When SrZn2O3 (strontium zinc oxide) (space group Immm, no. 71) is calculated with HSE06 hybrid DFT, the HSE06 Raman shift of the most intense line above 50 cm⁻¹ is 383 cm-1, the dS/dΩ of the strongest Raman line with ω > 50 cm⁻¹ (HSE06) is 24.6 10⁻⁹ per cm and steradian, the HSE06 Raman efficiency summed over all non-longitudinal modes above 50 cm⁻¹ is 45.5 10⁻⁹ per cm and steradian, the HSE06 area fraction of the strongest peak in the Raman spectrum is 54 % and the highest Γ-point phonon frequency without LO–TO splitting (HSE06) is 589 cm-1.
We ran HSE06 hybrid DFT on pyrochlore Y2Hf2O7 (space group Fd-3m) and found that its HSE06 Raman shift of the most intense line above 50 cm⁻¹ is 308 cm-1, its dS/dΩ of the strongest Raman line with ω > 50 cm⁻¹ (HSE06) is 132.9 10⁻⁹ per cm and steradian, its HSE06 Raman efficiency summed over all non-longitudinal modes above 50 cm⁻¹ is 224.3 10⁻⁹ per cm and steradian, its HSE06 area fraction of the strongest peak in the Raman spectrum is 59 % and its highest Γ-point phonon frequency without LO–TO splitting (HSE06) is 806 cm-1.
When MgHfO3 (magnesium hafnium oxide) (space group R-3, no. 148) is calculated with HSE06 hybrid DFT, the HSE06 Raman shift of the most intense line above 50 cm⁻¹ is 676 cm-1, the dS/dΩ of the strongest Raman line with ω > 50 cm⁻¹ (HSE06) is 42.1 10⁻⁹ per cm and steradian, the HSE06 Raman efficiency summed over all non-longitudinal modes above 50 cm⁻¹ is 130.3 10⁻⁹ per cm and steradian, the HSE06 area fraction of the strongest peak in the Raman spectrum is 32 % and the highest Γ-point phonon frequency without LO–TO splitting (HSE06) is 676 cm-1.
We ran HSE06 hybrid DFT on MgTa2O6 (space group P42/mnm) and found that its HSE06 Raman shift of the most intense line above 50 cm⁻¹ is 704 cm-1, its dS/dΩ of the strongest Raman line with ω > 50 cm⁻¹ (HSE06) is 122.2 10⁻⁹ per cm and steradian, its HSE06 Raman efficiency summed over all non-longitudinal modes above 50 cm⁻¹ is 419.9 10⁻⁹ per cm and steradian, its HSE06 area fraction of the strongest peak in the Raman spectrum is 29 % and its highest Γ-point phonon frequency without LO–TO splitting (HSE06) is 903 cm-1.
When BaZrN2 (barium zirconium nitride) (space group P4/nmm, no. 129) is calculated with HSE06 hybrid DFT (remark: with a line 87% as strong at 586 cm⁻¹), the HSE06 Raman shift of the most intense line above 50 cm⁻¹ is 727 cm-1.
We ran HSE06+D3 on 1T-HfSe2 (space group P-3m1) and found that its HSE06 Raman shift of the most intense line above 50 cm⁻¹ is 212 cm-1, its dS/dΩ of the strongest Raman line with ω > 50 cm⁻¹ (HSE06) is 5577.3 10⁻⁹ per cm and steradian, its HSE06 Raman efficiency summed over all non-longitudinal modes above 50 cm⁻¹ is 6426.1 10⁻⁹ per cm and steradian, its HSE06 area fraction of the strongest peak in the Raman spectrum is 87 % and its highest Γ-point phonon frequency without LO–TO splitting (HSE06) is 233 cm-1.